Computed values

At the r2SCAN+rVV10 level, the V-Mn compound V11Mn (Immm, no. 71) shows a N(E) within ~0.4 eV of EF of 1.391 states/eV per atom.

At the optPBE-vdW level, Nb3Si5C8 (P3m1, no. 156) (at 3 GPa) shows a N(E) within ~0.4 eV of EF of 0.366 states/eV per atom.

At the DFT-PBEsol level, the Ta-Nb-Ni-Al compound TaNb2Ni2Al7 (Cm, no. 8) (+1% biaxial strain in the (100) plane) shows a N(E) within ~0.4 eV of EF of 0.626 states/eV per atom, a strain energy of 2.664 meV/atom and a mean in-plane stress σ∥ (positive = tensile) of 2.880 GPa.

According to rVV10, C14H10N4S4 (C2/m, no. 12) (-1.2% uniaxial strain along [001]) has a N(E) within ~0.4 eV of EF of 0.178 states/eV per atom, a strain energy of 0.250 meV/atom and a uniaxial stress (tension positive) of -0.658 GPa.

According to DFT-PBEsol, In3Al4P4Bi3 (R3m, no. 160) (on the lattice of In3Al4P4Sb3) has a N(E) within ~0.4 eV of EF of 0.248 states/eV per atom.

According to DFT-PBEsol, Ti2Cr6C4AsP3 (Cm, no. 8) has a N(E) within ~0.4 eV of EF of 0.785 states/eV per atom, a spin polarization around the Fermi energy of 16.33 % and a maximum atom-resolved spin moment of 0.954 μB.

At the MN15-L level, the Nb-Co-Pt-Al compound Nb4CoPtAl6 (P-3m1, no. 164) shows a N(E) within ~0.4 eV of EF of 0.553 states/eV per atom.

According to r2SCAN+rVV10, Ta2NbWSe8 (tantalum niobium tungsten selenide) (Pmm2, no. 25) (+4.5% biaxial strain in the (010) plane) has a N(E) within ~0.4 eV of EF of 0.565 states/eV per atom, a strain energy of 55.78 meV/atom and a mean in-plane stress σ∥ (positive = tensile) of 8.420 GPa.

According to SOGGA, the Co-Ni-Pt-Al compound Co10NiPtAl4 (Imm2, no. 44) has a N(E) within ~0.4 eV of EF of 1.205 states/eV per atom, a spin polarization around the Fermi energy of -63.87 % and a maximum atom-resolved spin moment of 1.342 μB.

At the vdW-DF2 level, Ti2FeIr2PdZnGa (I212121) (+1.2% uniaxial strain along [100]) shows a N(E) within ~0.4 eV of EF of 0.392 states/eV per atom, a spin polarization around the Fermi energy of 13.50 % and a maximum atom-resolved spin moment of 0.357 μB.

According to LAK, TiAlPt10P2 (titanium aluminum platinum phosphide) (I4/mmm, no. 139) has a N(E) within ~0.4 eV of EF of 0.410 states/eV per atom.

According to DFT-PBEsol, the Au-Cu-Sn compound AuCu5Sn6 (C2/m, no. 12) (+6.75% shear strain between [001] and [010]) has a N(E) within ~0.4 eV of EF of 0.354 states/eV per atom and a shear stress τ of 1.784 GPa.

At the vdW-DF2 level, the Fe-Co-Pt compound Fe2CoPt3 (Cmmm, no. 65) (at 5 GPa) shows a N(E) within ~0.4 eV of EF of 0.978 states/eV per atom, a spin polarization around the Fermi energy of -37.82 % and a maximum atom-resolved spin moment of 2.853 μB.

At the DFT-HSE06 level, ThCr2Si2-type LaCo2Si2 shows a N(E) within ~0.4 eV of EF of 0.289 states/eV per atom.

According to DFT-r2SCAN, CuAg3V4O12 (copper silver vanadium oxide) (Immm, no. 71) (-1.5% biaxial strain in the (001) plane) (remark: doubtful: the average over energy may be far from the value at the Fermi level itself, and can even change the other way) has a N(E) within ~0.4 eV of EF of 0.320 states/eV per atom.

According to HSEsol, Ti2PtSiGe (I4/m) has a N(E) within ~0.4 eV of EF of 0.404 states/eV per atom.

According to BEEF-vdW, Pt3AuSb8 (platinum gold antimonide) (R-3, no. 148) has a N(E) within ~0.4 eV of EF of 0.317 states/eV per atom.

According to WC, Cu6Hf2ZrAs6 (copper hafnium zirconium arsenide) (P-31m, no. 162) has a N(E) within ~0.4 eV of EF of 0.202 states/eV per atom.

According to DFT-r2SCAN, Mn16SnGe (manganese tin germanide) (C2/m, no. 12) (+1.2% uniaxial strain along [010]) (remark: doubtful: the average over energy may be far from the value at the Fermi level itself, and can even change the other way) has a N(E) within ~0.4 eV of EF of 1.066 states/eV per atom.

At the DFT-r2SCAN level, the Sc-Pd-Pt compound Sc2PdPt (P4/mmm, no. 123) shows a N(E) within ~0.4 eV of EF of 0.579 states/eV per atom.

At the DFT-r2SCAN level, the Pd-Au-In-Sn compound Pd2Au8InSn (P-1, no. 2) (-2.25% biaxial strain in the (001) plane) shows a N(E) within ~0.4 eV of EF of 0.313 states/eV per atom and a mean in-plane stress σ∥ (positive = tensile) of -2.061 GPa.

At the DFT (LDA) level, the Ti-Mo-Co compound TiMo2Co (Imm2, no. 44) (spins parallel) shows a N(E) within ~0.4 eV of EF of 1.094 states/eV per atom, a spin polarization around the Fermi energy of -6.59 % and a maximum atom-resolved spin moment of 0.848 μB.

According to DFT-r2SCAN, Ga7N2As3Sb2 (R3m, no. 160) (at 2 GPa) has a N(E) within ~0.4 eV of EF of 0.118 states/eV per atom.

At the WC level, Sr6TaSe8 (strontium tantalum selenide) (Fm-3m, no. 225) shows a N(E) within ~0.4 eV of EF of 0.457 states/eV per atom.